[DFT-HSE06] orthorhombic PbPt5 in #65: Θ_D (elastic) = 202.1 K
[PET-OMAD-S (machine-learned potential)] orthorhombic Al2GaN4Sc in #65, under uniaxial strain of +0.75% in the [100] direction (remark: without LO-TO splitting): highest optical phonon frequency at Γ = 733 1/cm
[DFT-r2SCAN] tetragonal Ge2Ta2WZr in #107, lattice parameters set to HfZrTa2Ge2 values: calculated energy gap = 0.00 eV
[MVS] delta-Al3Pd2 in #164, (11-20) plane strained biaxially by -1%: DOS within ~0.2 eV of E_F = 0.219 states/eV per atom
[r²SCAN+rVV10] monoclinic F5K4Rb in #12 (remark: doubtful): harmonic average of the effective mass of holes over crystal directions = 2.814 m0
[DFT-HSE06] orthorhombic B4Co5NiSc2 in #65 (remark: doubtful: the cell and its end members may not have kept one structure): energy of mixing ΔE_mix (reference states: ScCo3B2 and ScNi3B2, both in space group P6/mmm) = 6.603 meV atom⁻¹
[HISS] orthorhombic Co10GeSi in #44 (remark: doubtful: the cell isn't fully relaxed): DOS within ~0.4 eV of E_F = 0.245 states/eV per atom, spin polarization near the Fermi level = -12.52 %, largest on-site spin moment = 2.231 Bohr magnetons, energy of mixing ΔE_mix (reference states: Co5Si and Co5Ge, both in space group P-62m) = 57.44 meV atom⁻¹
[WC] monoclinic As2BaSb2Sr in #6: calculated energy gap = 0.00 eV